First-principles data

Task: estimate the PBEsol result for neutral H_i in AlC4TaTi6 (P-6m2) (vs. pure elements, 48 atoms/cell).
Answer: ΔEf -0.78 eV

Task: estimate the PET-MAD-S 1.6 (machine-learned potential) result for neutral v_Nb (3-fold site) in ordered Ta0.5Nb0.5C (P31m) (vs. pure elements, 36 atoms/cell).
Answer: ΔEf 4.24 eV

Task: estimate the PBEsol result for a neutral Mg interstitial in Mg14InBi (P4/mmm) (32-atom cell, from the pure elements).
Answer: ΔEf 1.91 eV

Task: estimate the r2SCAN result for neutral v_Cu in Cu2ScSi (Cmcm) (vs. pure elements, 32 atoms/cell).
Answer: ΔEf 1.31 eV

Task: estimate the r2SCAN result for neutral v_Zn in LaMg4Zn (Pmma) (vs. pure elements, 24 atoms/cell).
Answer: ΔEf 0.92 eV

Q: What does PBEsol give for a neutral Ba vacancy in BaCoSi (P4/nmm) (24-atom cell, from the pure elements)?
A: The ΔEf is 2.30 eV.

Task: estimate the r2SCAN+SOC result for neutral v_Pt (5-fold site) in AuBa2Ga4Pt3 (P-4m2) (vs. pure elements, 30 atoms/cell) (remark: doubtful: it includes the strain energy of another functional's geometry).
Answer: ΔEf 1.80 eV

Task: estimate the HSE06 result for neutral I_Cu in CuI3 (P-1) (32-atom host supercell, Cu-rich regime) (remark: doubtful: it includes the strain energy of another functional's geometry).
Answer: ΔEf 0.91 eV

Task: estimate the r2SCAN result for neutral P_Te in PTeU (I4/mmm) (vs. pure elements, 30 atoms/cell) (remark: doubtful: it includes the strain energy of another functional's geometry).
Answer: ΔEf -0.02 eV

Q: What does r2SCAN+rVV10 give for neutral v_Mg (site 1 of 3) in CdMg3Te6Zn2 (Cm) (vs. pure elements, 36 atoms/cell)?
A: The ΔEf is 4.10 eV.

Q: What does r2SCAN give for neutral v_O in AsO6PbPt (P312) (vs. pure elements, 27 atoms/cell)?
A: The ΔEf is 1.75 eV.

Task: estimate the PBEsol result for neutral v_Zn in Se2SnZn (Pmmn) (vs. pure elements, 32 atoms/cell).
Answer: ΔEf 0.77 eV

Q: What does PBEsol give for neutral Li_i in AlGa5NP5 (Pm) (vs. pure elements, 24 atoms/cell)?
A: The ΔEf is -0.01 eV.

Task: estimate the LDA result for neutral Mo_V in F6MoV (R-3) (vs. pure elements, 32 atoms/cell) (remark: doubtful: it includes the strain energy of another functional's geometry).
Answer: ΔEf 2.56 eV

Task: estimate the HSE06 result for a neutral Rh vacancy in Ba3Rh2O7 (I4/mmm) (24-atom cell, from the pure elements) (remark: doubtful: it includes the strain energy of another functional's geometry).
Answer: ΔEf 3.92 eV

Task: estimate the PBEsol result for a neutral Ca vacancy (20-fold site) in Ca3Ag2Zn7 (C2/m) (36-atom cell, from the pure elements).
Answer: ΔEf 2.56 eV

Task: estimate the PBEsol result for neutral v_Ta (next to 3 Mo and 11 Ta) in MoTa7 (R-3m) (32-atom host supercell, Mo-rich regime).
Answer: ΔEf 3.89 eV

Q: What does r2SCAN+rVV10 give for neutral v_Ni in Ge2NiSr2 (C2/m) (vs. pure elements, 30 atoms/cell)?
A: The ΔEf is 1.03 eV.

Task: estimate the r2SCAN result for neutral v_Ge (site 1 of 4) in Cu2GeTe3 (P1) (vs. pure elements, 24 atoms/cell).
Answer: ΔEf 0.75 eV

Task: estimate the HSE06 result for neutral O_i in As4PSe3Y8 (R-3m) (vs. pure elements, 32 atoms/cell) (remark: doubtful: it includes the strain energy of another functional's geometry).
Answer: ΔEf -3.01 eV

Q: What does r2SCAN give for a neutral Ti vacancy in ZrTi2N (Cmmm) (36-atom cell, from the pure elements)?
A: The ΔEf is 3.94 eV.

Task: estimate the r2SCAN+D3(BJ) result for neutral Sc_Au (site 1 of 2) in AuO3Sc (Cmmm) (vs. pure elements, 30 atoms/cell).
Answer: ΔEf -9.59 eV

Q: What does vdW-DF2 give for neutral v_Sr (next to 4 Au and 8 Zn) in AuSr2Zn3 (Fmmm) (vs. pure elements, 36 atoms/cell) (remark: doubtful: it includes the strain energy of another functional's geometry)?
A: The ΔEf is 1.90 eV.

Q: What does PET-OMAD-S (machine-learned potential) give for a neutral Ga vacancy (site 6 of 6) in Ga3AlAs4 (R3m) (48-atom cell, from the pure elements)?
A: The ΔEf is 3.22 eV.

Task: estimate the N12 result for neutral v_As (site 1 of 2) in ordered GaP0.5As0.5 (Pmc21) (vs. pure elements, 32 atoms/cell) (remark: doubtful: it includes the strain energy of another functional's geometry).
Answer: ΔEf 3.24 eV

Q: What does r2SCAN give for neutral v_Sc in Cu4Sc3Sn2 (P31m) (vs. pure elements, 27 atoms/cell)?
A: The ΔEf is 2.56 eV.

Task: estimate the PET-OMat-S (machine-learned potential) result for neutral v_Se (site 1 of 5) in Pb7SSe5Te (Cm) (vs. pure elements, 42 atoms/cell).
Answer: ΔEf 2.04 eV

Task: estimate the r2SCAN result for a neutral Hg vacancy (next to 3 S and 1 Se) in CdHgSSe (P3m1) (36-atom cell, from the pure elements).
Answer: ΔEf 2.53 eV

Q: What does r2SCAN+D3(BJ) give for neutral v_Zn in H4O4P2Zn (Pmma) (vs. pure elements, 44 atoms/cell)?
A: The ΔEf is 7.30 eV.

Task: estimate the r2SCAN+rVV10 result for neutral v_In (site 4 of 5) in As3Ga3In5Sb5 (Cm) (vs. pure elements, 32 atoms/cell) (remark: doubtful).
Answer: ΔEf 2.29 eV

Q: What does r2SCAN+SOC give for neutral Te_Ge in GeTe2Y3 (P-3m1) (vs. pure elements, 24 atoms/cell)?
A: The ΔEf is -0.72 eV.

Task: estimate the HSE06 result for neutral Sn_Ag (site 4 of 7) in ordered Ag7Sn0.5Ge0.5 (Amm2) (vs. pure elements, 32 atoms/cell) (remark: doubtful: it includes the strain energy of another functional's geometry).
Answer: ΔEf 0.09 eV